Computed values

aqueous cleavage of the Si-O bond of Si(OH)3-OH by OH⁻, extra explicit waters: 3, etchant: 1 M, mechanism: associative
functional: r²SCAN-D4/SMD//B3LYP-D4
remark: this method missed its lab check
Gibbs energy of the reactant complex relative to the separated reactants (25 °C): -13.6 kJ/mol
Gibbs energy of the first transition state relative to the separated reactants (Si-O forms, 25 °C): 37.7 kJ/mol
Gibbs energy of the intermediate relative to the separated reactants (adduct, 25 °C): 13.5 kJ/mol
Gibbs energy of the second transition state relative to the separated reactants (Si-O breaks, 25 °C): 32.9 kJ/mol
Gibbs energy of the product complex relative to the separated reactants (25 °C): -16.3 kJ/mol

H interstitial in 1:4:1 (In:Ga:Zn) amorphous In-Ga-Zn oxide, 174-atom cell, configuration 5
functional: DD-PBE0 + transition-state theory with r²SCAN prefactors
remark: a learned potential made the glass; the activation energy is too high, to judge by measurements
log10 of the defect's diffusivity in cm²/s (charge +1, at 100 °C): -21.9
log10 of the defect's diffusivity in cm²/s (charge +1, at 200 °C): -17.5
log10 of the defect's diffusivity in cm²/s (charge +1, at 300 °C): -14.5
log10 of the defect's diffusivity in cm²/s (charge +1, at 400 °C): -12.5

non-crystalline InGaZnO$_{4}$, O atom (neighbours Ga at 1.87 Å (which has 4 O), Zn at 1.90 Å (4 O), In at 2.10 Å (5 O)), pristine structure from quench run 2
functional: LAK ΔSCF on r²SCAN geometries
remark: not checked against measurements; a learned potential made the glass
core-level O 1s binding-energy shift (relative to its element's mean in the defect-free film): -0.07 eV

gas-phase dissociation TaCl3(OtBu)⁺ → TaCl3⁺ + OtBu
functional: ωB97M-V//ωB97X-D3(BJ)
remark: not checked against measurements
dissociation energy at 0 K: 6.05 eV

aqueous half-reaction [Ru(C2H3O2)(H2O)5]²⁺ + e⁻ ⇌ [Ru(C2H3O2)(H2O)5]⁺, ligand, in any protonation state: acetate
functional: ωB97M-V/SMD//B3LYP-D4 with 12 explicit outer waters
remark: the method's mean absolute error on like measurements is 0.19 V; a structure keeps a stray imaginary mode
standard reduction potential vs SHE: 0.16 V

HfO$_{2}$ (Pca2$_{1}$), vacancy on the O sublattice (V$_{O}$), charge +1, spin 1/2, on the O site with 3 Hf at a mean 2.10 Å, about C1 symmetry, nucleus: O with 3 Hf at 2.01 to 2.19 Å, 3.73 Å from the atom with the most spin
functional: hybrid DFT (HSE06)
remark: the electron may be partly the host's own
isotropic ¹⁷O hyperfine coupling a: -8.34 MHz
axial ¹⁷O hyperfine coupling b (A∥ = a + 2b): -2.23 MHz
quadrupole coupling eQVzz/h of ¹⁷O: 1.85 MHz
field-gradient asymmetry η: 0.40
net spin on the atom (in its Voronoi cell): 0.038 electrons
net s spin on the atom (in its PAW sphere): 0.001 electrons

In-Zn-O in the amorphous phase (In:Zn at. ratio 2:1), O atom (bonded to 2 In and 2 Zn; 2.75 Å from the defect) at an O vacancy holding one H (charge +1; as H on metal; the missing O was bonded to 3 In and 1 Zn; nearest metals Zn at 2.2 Å, In at 2.2 Å, In at 2.3 Å, In at 2.3 Å and Zn at 3.4 Å)
functional: HSE06 on r²SCAN geometries
remark: such values missed their lab check; a learned potential made the glass
quadrupole coupling C_Q of ¹⁷O: -3.14 MHz

amorphous mixed oxide of indium, gallium and zinc in the atomic proportions 2:1:2, Zn atom (with a share of the trapped electrons; neighbours O at 1.92, 1.98 and 2.07 Å; nearest metal In at 2.62 Å; 4.04 Å from the defect) at interstitial H (charge -1; as a hydroxyl; nearest metals Zn at 2.4 Å, Zn at 2.4 Å, Zn at 2.6 Å, In at 2.9 Å and In at 3.0 Å)
functional: r²SCAN ΔSCF
remark: not checked against measurements; a learned potential made the glass; it may ionize in a larger cell; metals trap two of the electrons, and in HSE06 such forms are almost never as stable as charge +1; includes a lasting rearrangement of the glass; without the cell's charged background, about 0.2 eV higher per unit of positive charge
core-level Zn 2p binding-energy shift (relative to its element's mean in the defect-free film): -0.74 eV

bond-breaking step MoO$_{2}$Br$_{2}$* → MoO$_{2}$Br* + bromine adatom on molybdenum (110) with a preadsorbed C$_{2}$H$_{5}$ density of 3.6 nm⁻², slab cell with a surface area of 1.12 nm²
functional: r²SCAN+rVV10//rev-vdW-DF2
remark: the same calculation in rev-vdW-DF2 missed its lab check on clean surfaces' barriers; the barrier may be too high, as the path starts above the reactants' lowest state; the saddle has no imaginary mode on a rigid slab; the layer rearranges into a higher form than its reference, and a lower one may exist
energy of the transition state relative to the gas-phase reactant: -4.25 eV
energy of the transition state less that on the clean surface, both relative to the gas: 1.50 eV

reaction Ru(tmm)* → Ru(CH2C(CH)CH2)* + H* on Ru(10-15), tmm: trimethylenemethane
functional: RPBE//rev-vdW-DF2
activation barrier from the adsorbed reactant: 0.86 eV

amorphous mixed oxide of indium, gallium and zinc in the atomic proportions 4:1:1, Ga atom (neighbours O at 1.80, 1.86 and 1.87 Å; nearest metal Zn at 3.00 Å; 2.33 Å from the defect) with the most spin in its sphere at an O vacancy holding one H (charge 0; as H on metal; the missing O was bonded to 2 In, 1 Ga and 1 Zn; nearest metals Zn at 2.0 Å, In at 2.3 Å, In at 2.3 Å, Ga at 2.3 Å and Ga at 3.3 Å)
functional: DFT (r2SCAN)
remark: not checked against measurements; a learned potential made the glass; it may ionize in a larger cell; this method's Ga and In couplings were 30 to 70% too small in two measured radicals; the isotropic part lacks core polarization; this form is never the stable one in HSE06
isotropic ⁶⁹Ga hyperfine coupling: 964 MHz
principal ⁶⁹Ga hyperfine value (smallest in size): 917 MHz
principal ⁶⁹Ga hyperfine value (middle in size): 922 MHz
principal ⁶⁹Ga hyperfine value (largest in size): 1052 MHz

In-Zn-O in the amorphous phase (In:Zn at. ratio 1:3), O atom (neighbours Zn at 1.94 Å (which has 4 O), Zn at 2.05 Å (4 O), Zn at 2.07 Å (4 O), In at 2.30 Å (5 O); 2.68 Å from the defect) at an O vacancy (charge +1; the missing O was bonded to 2 In and 2 Zn; nearest metals Zn at 1.8 Å, Zn at 2.3 Å, In at 2.4 Å, In at 2.6 Å and Zn at 2.8 Å)
functional: HSE06 on r²SCAN geometries
remark: a learned potential made the glass; it may ionize in a larger cell; this form is never the stable one in HSE06
net s spin on the atom (in its PAW sphere): 0.009 electrons
net p spin on the atom (in its PAW sphere): 0.027 electrons

B1 LuS
functional: LAK
remark: not checked against measurements
ballistic conductance per area (across the (001) plane): 0.743 ×10¹⁵ S/m²
ballistic conductance per area (across the (110) plane): 0.812 ×10¹⁵ S/m²
ballistic conductance per area (across the (111) plane): 0.839 ×10¹⁵ S/m²
ballistic conductance per area (mean over all planes): 0.801 ×10¹⁵ S/m²

dissociative electron ionisation of an isolated NbOBr$_{3}$ molecule giving neutral NbOBr$_{2}$, Br⁺ and 2 outgoing electrons
functional: PBE0-D3(BJ)//ωB97X-D3(BJ)
remark: not checked against measurements
thermochemical threshold energy at 0 K: 15.56 eV

gas-phase reaction SnMe(OH)3 → Sn(OH)3 + Me
functional: PBE0-D3(BJ)
bond dissociation enthalpy at 298 K: 278.5 kJ/mol
reaction entropy at 298 K and 1 bar: 163 J/(mol K)

monoclinic Ga$_{2}$O$_{3}$, Na substituting for Ga (Na$_{Ga}$), charge -1, spin 1/2, on the Ga site with 6 O at a mean 2.00 Å, about C1 symmetry, nucleus: Na with 6 O at 2.11 to 2.28 Å, part of the defect, 2.28 Å from the atom with the most spin
functional: PBEsol on HSE06 geometries
remark: the isotropic part lacks core polarization
isotropic ²³Na hyperfine coupling a: -2.94 MHz
axial ²³Na hyperfine coupling b (A∥ = a + 2b): 1.44 MHz

junction of two bcc W(110) electrodes separated by S at 12.3 atoms per nm², bottom-to-top order, close-packed directions parallel
functional: PBEsol + spin-orbit coupling + Landauer transport
remark: the same calculation in r2SCAN missed its lab check on sharp joins of pure metals; an idealized interface
specific resistance: 32.9 fΩ m²
mean electron reflection probability: 96.1 %
Landauer conductance per area: 0.02919 ×10¹⁵ S/m²

the gas-phase dissociative electron attachment e⁻ + WF5(NHMe) → WF5⁻ + NHMe
functional: ωB97M-V//ωB97X-D3(BJ)
remark: not checked against measurements
thermochemical threshold energy at 0 K: 0.78 eV

gas-phase dissociative ionization e⁻ + Rh(NMe2) → Rh⁺ + NMe2 + 2 e⁻
functional: ωB97M-V//ωB97X-D3(BJ)
remark: not checked against measurements; an atom's spin-orbit lowering may be too small
thermochemical threshold energy at 0 K: 9.41 eV

gaseous TeH(tBu)⁻, doublet, in loosely held pieces, anion of: (tert-butyl)hydridotellurium
functional: ωB97X-D3(BJ)
zero-point energy: 3.351 eV

single gas-phase pair of neutral Be and Mo atoms, lowest electronic state found, unrestricted calculation
functional: scalar-relativistic r²SCAN
expectation value of S² (0.35 Å apart): 2.01
expectation value of S² (0.4 Å apart): 2.01
expectation value of S² (0.45 Å apart): 2.01
expectation value of S² (0.5 Å apart): 2.01
expectation value of S² (0.6 Å apart): 2.02
expectation value of S² (0.7 Å apart): 2.02

the gas-phase reaction SiCl(NH2)3 → SiCl(NH2)2 + NH2
functional: a collision-limit estimate on CCSD(T)//PBE0-D3(BJ)
remark: not checked against measurements
log10 of an upper bound on the high-pressure rate constant in s⁻¹ (200 °C): -32.4
log10 of an upper bound on the high-pressure rate constant in s⁻¹ (300 °C): -23.4
log10 of an upper bound on the high-pressure rate constant in s⁻¹ (400 °C): -17.2

the aqueous cleavage of the Zr-N bond of Zr(OH)3-NH2 (a cluster model of the oxidised surface of a nitride of Zr) by H3PO4, 3 further explicit waters, etchant at 1 mol/L, a path on which the metal first binds the new group
functional: LC-ωPBE-D3(BJ)/SMD//B3LYP-D4
remark: this method missed its lab check; the metal has fewer neighbors than in many solids, so may react far more easily than its film; the metal may hold too few waters; ωB97M-V's barriers on metals are below measured ones
Gibbs energy barrier at 25 °C (largest rise from the reactants or any minimum reached first): 47.9 kJ/mol
log10 of the Eyring rate per bond in s⁻¹ (25 °C, 1 mol/L of etchant): 4.4

wurtzite-type AlN with calcium substituted on 16.7% and silicon on 16.7% of the cation sites, (0001) film, biaxial strain ε = +3%, one quasi-random cation arrangement in an Al$_{32}$Ca$_{8}$Si$_{8}$N$_{48}$ cell
functional: DFT (PBEsol)
remark: the same calculation in r2SCAN+rVV10 missed its lab check
optical permittivity perpendicular to c: 4.99
optical permittivity along c: 5.07

Σ33 (441)[1-10] symmetric tilt grain boundary in rock-salt MgO
functional: DFT (PBEsol)
remark: from thin grains and few k-points, so it can be tenths of an eV off
highest occupied level relative to the bulk valence band maximum: 0.99 eV
lowest empty level relative to the bulk conduction band minimum: -0.96 eV

amorphous In-Ga-Zn oxide (In:Ga:Zn = 1:1:2), Ga atom (neighbours O at 1.79, 1.84, 1.85 and 1.87 Å; nearest metal Zn at 2.63 Å), defect-free, quenched sample 6
functional: r²SCAN ΔSCF
remark: not checked against measurements; a learned potential made the glass
core-level Ga 2p binding-energy shift (relative to its element's mean in the defect-free film): -0.41 eV

the gas-phase reaction CHCCCH → CHCCC + H
functional: a collision-limit estimate on r²SCAN-D4//PBE0-D3(BJ) with Lindemann falloff
remark: not checked against measurements
log10 of an upper bound on the rate constant in s⁻¹ (300 °C, in 100 Pa of N2): -30.2

heavily doped InAs (F-43m) with 3.12% substitution of In by Si ([Si] = 5.6×10²⁰ cm⁻³), periodically repeated neutral impurity, at the pure host's r2SCAN+rVV10 lattice constants, SOC not included
functional: LAK on r²SCAN geometries
remark: the same calculation in HSE06 missed its lab check
rise of the absorption edge (undoped host with as many electrons in rigid bands): 1.291 eV
optical effective mass (undoped host with as many electrons in rigid bands): 0.251 m_e
unscreened plasma energy (undoped host with as many electrons in rigid bands): 1.75 eV

cyclo[C(CHCH2)CHCHCHCH] adsorbed on Ni-terminated δ-Ni2Si(100) (axes b < a < c)
functional: optB88-vdW//rev-vdW-DF2
remark: the same calculation in rev-vdW-DF2 missed its lab check
formation energy (against CH4(g) and H2(g)): 6.05 eV

a 2-atom Ti cluster on TiN(111), with a full layer of NH in the places of the next N, lowest form found, including any reaction with the surface
functional: r²SCAN+rVV10
remark: it reacts with the surface, and a lower structure may well be missing; an idealized termination
shortest Ti-Ti distance within the cluster: 2.81 Å
shortest distance to a surface N atom: 1.94 Å
net Bader charge on the cluster: 3.21 e
net Hirshfeld spin moment on the cluster: 1.2 μB
adhesion energy against the free cluster frozen in this shape (positive if bound): 9.77 eV

gaseous Al(N(CH3)2)I2, at 10 Pa with 100 Pa N$_{2}$ as the bath gas
functional: unimolecular rate theory on PBE0-D3(BJ)
remark: the same calculation in ωB97M-V missed its lab check on main-group rates
log10 of the total one-step unimolecular decomposition rate in s⁻¹ (100 °C): -9.1
log10 of the total one-step unimolecular decomposition rate in s⁻¹ (200 °C): -4.3
log10 of the total one-step unimolecular decomposition rate in s⁻¹ (300 °C): -1.2
log10 of the total one-step unimolecular decomposition rate in s⁻¹ (400 °C): 1.0
temperature at which the total one-step unimolecular decomposition rate reaches 0.01 s⁻¹: 270 °C

CH$_{3}$N(CH$_{2}$)CH$_{3}$ on Al-terminated Al$_{3}$Ta(110)
functional: rev-vdW-DF2
net Bader charge on the adsorbate: -0.83 e
work function change on adsorption (one adsorbate per 1.4 nm²): -0.44 eV
highest harmonic wavenumber of the adsorbate: 3020 cm-1